Calculated properties

Compound  System  Method  Remark  Result
amorphous 1:3:6 indium-gallium-zinc oxide  O atom (neighbours Zn at 2.01 Å (which has 4 O), Zn at 2.08 Å (5 O), Zn at 2.11 Å (4 O), In at 2.23 Å (6 O)), defect-free, quenched sample 2, 1 eV broadening, energy scale calibrated to ZnO's measured peak  LAK with a full core hole on r²SCAN geometries  such values missed their lab check; a learned potential made the glass  oxygen K-edge XAS onset (0.25 Mb cross-section threshold) 531.44 eV; E_centroid (O K-edge XAS, 528–548 eV) 538.60 eV; O K-edge XANES peak energy (peak 1 of 2) 533.6 eV; energy of the 2nd of 2 peaks in the O K-edge XANES 542.5 eV
amorphous 3:1:1 indium-gallium-zinc oxide  O atom (of a hydroxyl; neighbours In at 2.13 Å (which has 6 O), In at 2.18 Å (6 O), In at 2.25 Å (6 O); H at 0.975 Å; 0.98 Å from the defect) at interstitial H (charge +1; as a hydroxyl; nearest metals In at 2.4 Å, In at 2.5 Å, In at 2.6 Å, Ga at 3.1 Å and In at 3.1 Å), 1 eV broadening, energy scale calibrated to ZnO's measured peak  LAK with a full core hole on r²SCAN geometries  such values missed their lab check; a learned potential made the glass  oxygen K-edge XAS onset (0.25 Mb cross-section threshold) 534.08 eV; E_centroid (O K-edge XAS, 528–548 eV) 539.44 eV; O K-edge XANES peak energy (peak 1 of 2) 536.0 eV; energy of the 2nd of 2 peaks in the O K-edge XANES 539.7 eV
amorphous 10:1:1 indium-gallium-zinc oxide  O atom (neighbours In at 2.06 Å (which has 4 O), In at 2.20 Å (6 O), In at 2.20 Å (6 O), In at 2.42 Å (5 O); 2.83 Å from the defect) at an O vacancy (charge 0; the missing O was bonded to 2 In and 1 Ga; nearest metals Ga at 1.8 Å, In at 2.1 Å, In at 2.6 Å, In at 3.1 Å and In at 3.2 Å), 1 eV broadening, energy scale calibrated to ZnO's measured peak  r²SCAN with half a core hole  such values missed their lab check; a learned potential made the glass; it may ionize in a larger cell  oxygen K-edge XAS onset (0.25 Mb cross-section threshold) 531.17 eV; E_centroid (O K-edge XAS, 528–548 eV) 538.13 eV; O K-edge XANES peak energy (peak 1 of 3) 534.0 eV; energy of the 2nd of 3 peaks in the O K-edge XANES 538.5 eV; energy of the 3rd of 3 absorption maxima at the oxygen K edge 541.4 eV
amorphous In-Ga-Zn oxide (In:Ga:Zn = 5:1:3)  O atom (neighbours Ga at 1.95 Å (which has 4 O), In at 2.10 Å (6 O), In at 2.12 Å (6 O); 3.27 Å from the defect) at an O vacancy (charge 0; the missing O was bonded to 1 Ga and 2 Zn; nearest metals Ga at 1.6 Å, Zn at 1.7 Å, Zn at 1.7 Å, Zn at 3.0 Å and Zn at 3.2 Å), 1 eV broadening, energy scale calibrated to ZnO's measured peak  LAK with a full core hole on r²SCAN geometries  such values missed their lab check; a learned potential made the glass  oxygen K-edge XAS onset (0.25 Mb cross-section threshold) 531.65 eV; E_centroid (O K-edge XAS, 528–548 eV) 538.61 eV; O K-edge XANES peak energy (peak 1 of 3) 533.2 eV; energy of the 2nd of 3 peaks in the O K-edge XANES 538.1 eV; energy of the 3rd of 3 absorption maxima at the oxygen K edge 545.5 eV
am-InGaZnO4  hydroxyl's O at interstitial H (charge +1)  r²SCAN with a full core hole  such values missed their lab check; a learned potential made the glass; some sites aren't minima in HSE06; some sites include a lasting rearrangement of the glass  mean O K-edge leading-edge position at 0.25 Mb for the 6 sites with 2 In and 1 Ga in the first coordination shell (1 eV broadening, calibrated to the experimental ZnO peak position) 533.60 eV; mean O K-edge leading-edge position at 0.25 Mb for the 4 sites with 2 In and 1 Zn in the first coordination shell (1 eV broadening, calibrated to the experimental ZnO peak position) 533.49 eV; average K-edge X-ray absorption threshold of the 3 oxygen sites bound to 3 In, taken where the cross section reaches 0.25 Mb with 1 eV broadening and calibration against the measured peak of ZnO 533.43 eV; mean O K-edge leading-edge position at 0.25 Mb for the 8 sites with 1 In and 1 Ga in the first coordination shell (1 eV broadening, calibrated to the experimental ZnO peak position) 533.36 eV; average K-edge X-ray absorption threshold of the 8 oxygen sites bound to 1 In, 1 Ga and 1 Zn, taken where the cross section reaches 0.25 Mb with 1 eV broadening and calibration against the measured peak of ZnO 533.59 eV; mean O K-edge leading-edge position at 0.25 Mb for the 4 sites with 1 In and 1 Zn in the first coordination shell (1 eV broadening, calibrated to the experimental ZnO peak position) 532.96 eV
amorphous 4:1:1 indium-gallium-zinc oxide  O atom (neighbours Zn at 1.97 Å (which has 4 O), In at 2.17 Å (5 O), In at 2.25 Å (6 O), In at 2.33 Å (6 O)), defect-free, quenched sample 1, 1 eV broadening, energy scale calibrated to ZnO's measured peak  r²SCAN with half a core hole  such values missed their lab check; a learned potential made the glass  oxygen K-edge XAS onset (0.25 Mb cross-section threshold) 531.29 eV; E_centroid (O K-edge XAS, 528–548 eV) 538.17 eV; O K-edge XANES peak energy (peak 1 of 3) 533.3 eV; energy of the 2nd of 3 peaks in the O K-edge XANES 536.1 eV; energy of the 3rd of 3 absorption maxima at the oxygen K edge 542.9 eV
amorphous In-Ga-Zn oxide (In:Ga:Zn = 5:1:6)  random O atom, defect-free  r²SCAN with a full core hole  such values missed their lab check; a learned potential made the glass  mean O K-edge leading-edge position at 0.25 Mb for the 5 sites with 1 In and 3 Zn in the first coordination shell (1 eV broadening, calibrated to the experimental ZnO peak position) 531.92 eV; E_centroid (O K-edge XAS, 528–548 eV, 1 eV broadening, calibrated to expt. ZnO peak, avg. of 32 sites) 538.41 eV; normalized first moment of the O K-edge XAS over 528–548 eV (1 eV broadening, energy axis aligned to the experimental ZnO peak, lowest of 32 sites) 537.94 eV; maximum over 32 sites of the intensity-weighted mean energy of the O K-edge absorption in the 528–548 eV range, with 1 eV broadening and calibration to the measured ZnO peak 538.84 eV; 1σ scatter in the centre of gravity of the oxygen K-edge absorption among 32 sites 0.24 eV; mean O K-edge absorption centroid energy of the 5 O atoms bonded to 2 In and 2 Zn (window 528–548 eV, broadening 1 eV, energy scale calibrated to the measured peak of ZnO) 538.37 eV
amorphous In-Ga oxide (In:Ga = 3:1)  O atom (neighbours Ga at 1.90 Å (which has 4 O), In at 2.13 Å (6 O), In at 2.13 Å (5 O), In at 2.49 Å (6 O)), defect-free, quenched sample 2, 1 eV broadening, energy scale calibrated to ZnO's measured peak  LAK with a full core hole on r²SCAN geometries  such values missed their lab check; a learned potential made the glass  oxygen K-edge XAS onset (0.25 Mb cross-section threshold) 532.22 eV; E_centroid (O K-edge XAS, 528–548 eV) 538.10 eV; O K-edge XANES peak energy (peak 1 of 2) 534.9 eV; energy of the 2nd of 2 peaks in the O K-edge XANES 537.5 eV